Fe3Ni2 (C2/m), (100) surface, 5.7 Å film by EAM (force field) → E_surf 1.94 J m⁻²
(110)-oriented O4SiSn surface (No. 20), film thickness 10.2 Å by PBEsol → E_surf 0.45 J m⁻²
TiGeSi (C2/c), (001) surface, 4.3 Å film by PET-MAD-S 1.6 (machine-learned potential) → E_surf 1.67 J m⁻²
(001)-oriented NbO4Y surface (No. 13), film thickness 8.0 Å by PBE → E_surf 0.80 J m⁻²
(11-20)-oriented AgCu2 surface (No. 164), film thickness 6.7 Å by PBEsol → E_surf 1.37 J m⁻²
(0001)-oriented hexagonal BiNa3 surface (No. 194), film thickness 8.4 Å by PET-MAD-S 1.6 (machine-learned potential) → E_surf 0.37 J m⁻²
Pd (Fm-3m), (001) surface, 15.5 Å film by MEAM (force field) → E_surf 1.73 J m⁻²; vs experiment: Pd (fcc, Fm-3m): mean surface energy = 2.1 J/m²
(010)-oriented Mg3O5Zn2 surface (No. 71), film thickness 6.4 Å by PBEsol → E_surf 0.91 J m⁻²
MoSiC2 (P3m1), (11-20) surface, 4.6 Å film by r2SCAN → E_surf 2.02 J m⁻²
(110)-oriented Al4CoPtRu2 surface (No. 123), film thickness 6.3 Å by r2SCAN (remark: doubtful: it includes the strain energy of another functional's geometry) → E_surf 2.13 J m⁻²
(110)-oriented antifluorite Na2S surface, film thickness 11.6 Å by PBEsol (remark: doubtful: it includes the strain energy of another functional's geometry) → E_surf 0.41 J m⁻²
(111)-oriented Mg3Pd surface (No. 221), film thickness 9.6 Å by EAM (force field) → E_surf 0.57 J m⁻²
(110)-oriented N2ScY surface (No. 123), film thickness 4.7 Å by r2SCAN+rVV10 (remark: doubtful: it includes the strain energy of another functional's geometry) → E_surf 1.26 J m⁻²
(110)-oriented N2NbTa surface (No. 36), film thickness 8.2 Å by PBEsol → E_surf 3.24 J m⁻²
Rb2SbCl6 (Fm-3m), (111) surface, 5.8 Å film by optB88-vdW (remark: doubtful: it includes the strain energy of another functional's geometry) → E_surf 0.18 J m⁻²
(010)-oriented Nb3Ru4Ta surface (No. 65), film thickness 5.9 Å by r2SCAN (remark: doubtful: it includes the strain energy of another functional's geometry) → E_surf 3.20 J m⁻²